First-principles data

Compound; Case; Theory; Remark; Imaginary wavenumber with the rest of the glass held still [cm-1]; Distance from the attacked Si to the leaving C [Å]; Distance from the attacked Si to the molecule's O [Å]; Distance from the molecule's O to the transferred H [Å]; Distance from the leaving C to the transferred H [Å]
porous carbon-doped oxide (SiCOH) with a methyl-to-silicon ratio of 2:3 (Si27C18O45H54 supercell); reaction Si-CH3 + CH3OH → Si-OCH3 + CH4 of one molecule with one Si-CH3 bond, at one 1.84 Å bond picked as typical, with the attacked Si bonded to 3 O and 1 C, and the leaving C to 3 H and 1 Si at angles of 111°, 111° and 111° to the bond, at the transition state; r²SCAN+rVV10; the glass is a bond-switching model; 1098; 2.21; 1.84; 1.22; 1.36